DFT results

Formula, Symmetry, Method, Result
LuCuP2, P4/nmm, r²SCAN+SOC, heat of formation -0.94 eV per atom
VMnSrBaO6, "F-43m, cubic", PBEsol, atomic volume 11.3 Å³ per atom